Simulation summary

Pt3MnSe8 (space group R-3m, no. 166) | r2SCAN+rVV10 | shear modulus G: 20.3 GPa | Young's modulus: 52.1 GPa | Poisson's coefficient ν: 0.28 | density: 7.83 g cm⁻³ | K: 30.5 GPa | universal anisotropy: 5.1
Ba2IrN2 (space group I4/mmm) | DFT (r2SCAN) | shear modulus G: 29.3 GPa | Young's modulus: 76.0 GPa | Poisson's coefficient ν: 0.30 | density: 7.28 g cm⁻³ | K: 62.4 GPa | universal anisotropy: 0.75
Sn2SeS3 (space group Pmn21) | r2SCAN+rVV10 | shear modulus G: 21.6 GPa | Young's modulus: 53.5 GPa | Poisson's coefficient ν: 0.24 | density: 4.76 g cm⁻³ | K: 24.5 GPa | universal anisotropy: 5.1
GaY3N (space group Pm-3m, no. 221) | DFT (r2SCAN) | shear modulus G: 71.4 GPa | Young's modulus: 171 GPa | Poisson's coefficient ν: 0.20 | density: 5.48 g cm⁻³ | K: 94.8 GPa | universal anisotropy: 0.05
Ni3Fe7 (space group C2/m, no. 12) | DFT (r2SCAN) | shear modulus G: 68.5 GPa | Young's modulus: 183 GPa | Poisson's coefficient ν: 0.34 | density: 8.17 g cm⁻³ | K: 186 GPa | universal anisotropy: 2.8
Ir2Ti2Ca (space group I4/mmm, no. 139) | DFT (r2SCAN) | shear modulus G: 33.8 GPa | Young's modulus: 93.6 GPa | Poisson's coefficient ν: 0.39 | density: 8.92 g cm⁻³ | K: 136 GPa | universal anisotropy: 1.3
CaBi2O6 (space group P42/mnm) | DFT (r2SCAN) | shear modulus G: 57.7 GPa | Young's modulus: 150 GPa | Poisson's coefficient ν: 0.30 | density: 7.24 g cm⁻³ | K: 123 GPa | universal anisotropy: 2.6
Mg15In4Al (space group P4/mmm) | DFT (r2SCAN) | shear modulus G: 23.9 GPa | Young's modulus: 61.0 GPa | Poisson's coefficient ν: 0.28 | density: 3.23 g cm⁻³ | K: 45.5 GPa | universal anisotropy: 0.06
Ni4MgNd (space group F-43m, no. 216) | DFT (r2SCAN) | shear modulus G: 54.9 GPa | Young's modulus: 144 GPa | Poisson's coefficient ν: 0.31 | density: 7.71 g cm⁻³ | K: 126 GPa | universal anisotropy: 0.13
Ni2Fe3Cr(PO4)6 (space group R3) | r2SCAN+U | shear modulus G: 60.6 GPa | Young's modulus: 159 GPa | Poisson's coefficient ν: 0.31 | density: 3.54 g cm⁻³ | K: 142 GPa | universal anisotropy: 0.10
Rh6NbTi5 (space group Immm, no. 71) | DFT (r2SCAN) | shear modulus G: 78.0 GPa | Young's modulus: 208 GPa | Poisson's coefficient ν: 0.34 | density: 8.87 g cm⁻³ | K: 211 GPa | universal anisotropy: 0.20
Hg2Nd (space group P6/mmm, no. 191) | DFT (r2SCAN) | shear modulus G: 29.6 GPa | Young's modulus: 77.2 GPa | Poisson's coefficient ν: 0.30 | density: 11.9 g cm⁻³ | K: 60.3 GPa | universal anisotropy: 0.69
Sc4As2PSe (space group P2/m) | DFT (r2SCAN) | shear modulus G: 65.4 GPa | Young's modulus: 159 GPa | Poisson's coefficient ν: 0.22 | density: 4.56 g cm⁻³ | K: 94.3 GPa | universal anisotropy: 0.33
Al3Ga4Zn4 (space group P-1, no. 2) | DFT (r2SCAN) | shear modulus G: 18.7 GPa | Young's modulus: 51.6 GPa | Poisson's coefficient ν: 0.38 | density: 5.68 g cm⁻³ | K: 70.7 GPa | universal anisotropy: 2.0
AlSr6Sb2 (space group P-62m, no. 189) | r2SCAN+rVV10 | shear modulus G: 15.3 GPa | Young's modulus: 39.1 GPa | Poisson's coefficient ν: 0.28 | density: 3.93 g cm⁻³ | K: 29.1 GPa | universal anisotropy: 1.1
Hf2InN (space group R-3m) | DFT (r2SCAN) | shear modulus G: 85.3 GPa | Young's modulus: 216 GPa | Poisson's coefficient ν: 0.26 | density: 12 g cm⁻³ | K: 152 GPa | universal anisotropy: 0.48
Ga2Ni2MgLa (space group P-3m1, no. 164) | DFT (r2SCAN) | shear modulus G: 40.4 GPa | Young's modulus: 105 GPa | Poisson's coefficient ν: 0.30 | density: 6.46 g cm⁻³ | K: 88.4 GPa | universal anisotropy: 1.8
FeMoV2 (space group Fm-3m, no. 225) | DFT (r2SCAN) | shear modulus G: 102 GPa | Young's modulus: 253 GPa | Poisson's coefficient ν: 0.24 | density: 7.82 g cm⁻³ | K: 165 GPa | universal anisotropy: 0.12
Ca5Sb2Te2 (space group Cmce, no. 64) | r2SCAN+rVV10 | shear modulus G: 24.5 GPa | Young's modulus: 60.9 GPa | Poisson's coefficient ν: 0.24 | density: 4.15 g cm⁻³ | K: 39.1 GPa | universal anisotropy: 0.39
Al2NiV3C (space group Fd-3m, no. 227) | DFT (r2SCAN) | shear modulus G: 146 GPa | Young's modulus: 353 GPa | Poisson's coefficient ν: 0.21 | density: 5.55 g cm⁻³ | K: 201 GPa | universal anisotropy: 0.01
BiCu3Co4O12 (space group Im-3) | r2SCAN+U | shear modulus G: 131 GPa | Young's modulus: 332 GPa | Poisson's coefficient ν: 0.27 | density: 7.56 g cm⁻³ | K: 243 GPa | universal anisotropy: 0.12
Dy3BeCrS7 (space group P63) | DFT (r2SCAN) | shear modulus G: 42.9 GPa | Young's modulus: 105 GPa | Poisson's coefficient ν: 0.22 | density: 5.40 g cm⁻³ | K: 62.0 GPa | universal anisotropy: 0.06
ZnSr2As (space group Amm2, no. 38) | r2SCAN+rVV10 | shear modulus G: 28.1 GPa | Young's modulus: 68.4 GPa | Poisson's coefficient ν: 0.22 | density: 4.57 g cm⁻³ | K: 40.6 GPa | universal anisotropy: 0.23
Ti3O5F (space group P-1, no. 2) | r2SCAN+U | shear modulus G: 88.9 GPa | Young's modulus: 229 GPa | Poisson's coefficient ν: 0.29 | density: 4.12 g cm⁻³ | K: 171 GPa | universal anisotropy: 1.4
TaNbRh2Sn2 (space group Pm) | DFT (r2SCAN) | shear modulus G: 73.4 GPa | Young's modulus: 193 GPa | Poisson's coefficient ν: 0.32 | density: 10.2 g cm⁻³ | K: 175 GPa | universal anisotropy: 0.02
MgScY4 (space group P4/mmm, no. 123) | DFT (r2SCAN) | shear modulus G: 23.8 GPa | Young's modulus: 60.0 GPa | Poisson's coefficient ν: 0.26 | density: 3.88 g cm⁻³ | K: 42.2 GPa | universal anisotropy: 2.4
MoLaSr2O6 (space group P21/c, no. 14) | r2SCAN+U | shear modulus G: 53.0 GPa | Young's modulus: 140 GPa | Poisson's coefficient ν: 0.32 | density: 5.64 g cm⁻³ | K: 128 GPa | universal anisotropy: 0.51
ordered K1.5Na0.5MoO4 (space group C2/c, no. 15) | DFT (r2SCAN) | shear modulus G: 17.4 GPa | Young's modulus: 44.0 GPa | Poisson's coefficient ν: 0.26 | density: 3.22 g cm⁻³ | K: 29.7 GPa | universal anisotropy: 0.79
Ge11Si18P3 (space group P1, no. 1) | DFT (r2SCAN) | shear modulus G: 37.6 GPa | Young's modulus: 97.9 GPa | Poisson's coefficient ν: 0.30 | density: 3.47 g cm⁻³ | K: 82.2 GPa | universal anisotropy: 0.77
FeScF6 (space group R-3) | r2SCAN+U | shear modulus G: 29.7 GPa | Young's modulus: 55.2 GPa | Poisson's coefficient ν: -0.07 | density: 3.18 g cm⁻³ | K: 11.1 GPa | universal anisotropy: 4.5
Pr2Re3Si5 (space group P4/mnc) | DFT (r2SCAN) | shear modulus G: 87.6 GPa | Young's modulus: 223 GPa | Poisson's coefficient ν: 0.27 | density: 9.32 g cm⁻³ | K: 158 GPa | universal anisotropy: 0.45
MgBi2S4 (space group C2/m, no. 12) | DFT (r2SCAN) | shear modulus G: 13.6 GPa | Young's modulus: 35.8 GPa | Poisson's coefficient ν: 0.32 | density: 5.55 g cm⁻³ | K: 29.9 GPa | universal anisotropy: 14